According to r²SCAN, Hf2SrBaO6 (P4/mmm, tetragonal) (-1% [001] uniaxial strain) has an electron effective mass of 0.48 electron masses.
According to GGA-PBE, RuSbS (P21/c, monoclinic) (uniaxial ε_[010] = +1.5%, ε⊥ = 0) has an electron effective mass of 0.66 electron masses.
At the GGA-PBEsol level, Sn3Ge3N8 (Pm, monoclinic) ((001) biaxial strain, ε∥ = -3%, ε⊥ = 0) shows an electron effective mass of 0.20 electron masses.
According to r2SCAN+D3(BJ), a sheet of WSeTe (-2% biaxial strain in its plane) has an electron effective mass of 0.51 electron masses.
At the GGA-PBE level, pyrochlore Nb2Cd2O7 shows an electron effective mass of 0.33 electron masses.
According to GGA-PBE, Cd2Pb8S5Te5 (Cm, monoclinic) (-1% [100] uniaxial strain) has an electron effective mass of 0.26 electron masses.
At the PBE+D3(BJ) level, Ga4Te3Se (P3m1, trigonal) (+0.75% biaxial strain parallel to (0001)) (remark: doubtful: the gap is so narrow that the bands may be inverted) shows an electron effective mass of 0.09 electron masses.
At the PBE+D3(BJ) level, CuI (P3m1, trigonal) shows an electron effective mass of 0.21 electron masses. When CuI (F-43m) is measured, the electron mass is 0.3 m_e (from emission band temperature shift, exciton-electron collision emission).